DFT results

a substitutional fluorine impurity (F_O) in amorphous InGaZnO₄ (O site, original bond lengths Ga–O 1.86 Å, In–O 2.17 Å, Zn–O 2.18 and 2.19 Å) was studied in r2SCAN (remark: a learned potential made the glass; not checked against measurements; one site in one model), where its V_O filling energy per ½F₂ (charge 0 vacant, +1 occupied, ε_F at the CBM, negative if energy is released) equals -4.70 eV and its V_O filling energy per ½F₂ (charge +2 vacant, +1 occupied, ε_F at the CBM, negative if energy is released) equals -4.27 eV.

Within transition-state theory on r2SCAN+rVV10 (no better than guessing on published processes), the initial uptake of bis(acetylacetonato)dicarbonylruthenium with no inhibitor on bare Ru(0001) surface versus a methylated amorphous SiO₂ surface used to model SiOCH, with 2.8 Si-CH₃ and 1.4 OH per nm² (10 Pa precursor partial pressure) (remark: this method missed its lab check on sticking probabilities; first steps on ideal surfaces, not a film's selectivity; one patch of a glass that a learned potential made; the limits are for a further step that takes 1 s or no time; the slab may have a lower form; this approach missed its lab check on selectivity; uptake on Ru(0001) may be too high) is found to have a lower limit of log10 of the uptake-rate ratio Ru(0001)/SiOCH at 150 °C of 10.5 and an upper estimate of log10 of the uptake rate on Ru(0001) relative to SiOCH at 150 °C of 12.1.

gaseous H2NO⁻ (anion of: aminoxyl radical) was studied in ωB97M-V//ωB97X-D3(BJ), where its ground-state spin multiplicity (2S + 1) equals 1.

Within r2SCAN+rVV10, the reaction O-[C6H11]* + Hf(NMe2)4 → O-Hf(NMe2)3* + [C6H11]NMe2 (Hf(NMe2)4 = tetrakis(dimethylamido)hafnium) at a full inhibitor layer of 3-hexyne (bound by hexyne + H* → C6H11*; 2.8 per nm²), less one molecule per cell, on Cu₂O(100) with a bridging OH density of 5.6 nm⁻², as a model of the native oxide on Cu (1.43 nm² supercell) (remark: not checked against measurements) is found to have an adsorbed-product state energy with respect to the isolated reactants of 0.45 eV.

Within ωB97M-V//ωB97X-D3(BJ), gaseous HfCl3(O2CH) (name: trichloro(formato)hafnium) is found to have a Cl(3p) character of the hole left by vertical ionisation of 99 % and a hole-orbital RMS radius (vertical ionisation) of 2.3 Å.

monoclinic (P21/c) Hf0.5Zr0.5O2 with Gd on 6.25% of the cation sites and compensating vacancies on 1.56% of the O sites (clamped to the polar phase's (001) plane at -1% biaxial strain, in its own lowest orientation, one quasi-random Hf15Zr15Gd2O63 cell) was studied in LDA (remark: not checked against measurements), where its pseudocubic lattice parameter, shortest axis equals 4.965 Å, its intermediate edge length of the pseudocubic cell equals 5.161 Å and its longest pseudocubic lattice parameter equals 5.301 Å.

Within r2SCAN, Hf₀.₅Zr₀.₅O₂, polar orthorhombic phase (Pca21) ((011) thin film under -1% biaxial strain, one quasirandom Hf₁₆Zr₁₆O₆₄ supercell) (remark: not checked against measurements) is found to have a computed bandgap of 4.58 eV.

A C atom (in C9H17N2Zr; bonded to H, 2 C and Zr; one of 5 alike) of reacted ZrCp(NMe2)3 (split into C9H17N2Zr (on Ir) and C2H6N (on Ir)) on clean Ir(111) (surface coverage 0.98 nm⁻²) was studied in PBEsol ΔSCF on r2SCAN+rVV10 geometries (remark: not checked against measurements; other products may be lower; a charge-transfer final state, so the main line may lie higher), where its core-level C 1s binding-energy shift (relative to C bonded to H, 2 C and Zr in gaseous ZrCp(NMe2)3, after adding the adsorbate-free surface's work function) equals 0.46 eV.

Within RPBE//rev-vdW-DF2, the reaction Ir(CH2CHCH2)3(g) + AlCl3(g) + 3 H2(g) → IrAl(s) + 9/2 C2H4(g) + 3 HCl(g) (remark: this method missed its lab check, putting depositions too far uphill) is found to have a reaction energy without zero-point or thermal corrections of 0.21 eV, a reaction Gibbs energy at 200 °C with all gaseous species at partial pressures of 1 bar of -1.85 eV, a reaction Gibbs energy at 300 °C with all gaseous species at partial pressures of 1 bar of -2.30 eV and a reaction Gibbs energy at 400 °C with all gaseous species at partial pressures of 1 bar of -2.73 eV.

Within r2SCAN+rVV10//rev-vdW-DF2, the reaction Ni(CH2CHCH2)(Cp)* → Ni(Cp)* + CH2CHCH2* on Al/Ni-terminated NiAl(110) precovered with 12.8 Al per nm² (surface cell area 0.94 nm²) (remark: the same calculation in rev-vdW-DF2 missed its lab check on clean surfaces' barriers; DFT didn't follow the whole path; it binds differently on the clean surface; the clean surface's value is doubtful) is found to have a difference in gas-referenced transition-state energy between the covered and clean surfaces (covered − clean) of -0.78 eV.

Within r2SCAN, the 30° Shockley partial dislocation in indium arsenide [F4̄3m] (Burgers vector 1/6⟨112⟩, line along ⟨110⟩, glide plane (111), core structure: glide set, with its core atoms paired along the line, dipole array with cores 21 Å apart) (remark: not checked against measurements) is found to have a minimum Voronoi atomic volume deviation from the bulk value in the In dislocation core of -4.1 % and a max[(V_Voronoi − V_bulk)/V_bulk] over atoms at the In core of 7.9 %.

Within ωB97M(2)//PBE0-D3(BJ), the gas-phase reaction SiI3N(C(CH3)(NCH(CH3)2))(CH(CH3)2) → SiI3NHCH(CH3)2 + CH3CH(CH3)NCCH2 (remark: not checked against measurements) is found to have a ΔH_rxn at 298 K of 148.2 kJ/mol.